compound	symmetry	system	functional	remark	theoretical band gap [eV]
NbVFe2	P4/mmm	-	r2SCAN	doubtful	0.00
La₂WO₆	Pmn2₁, No. 31	(100) facet, d_slab = 11.0 Å	HSE06	-	4.34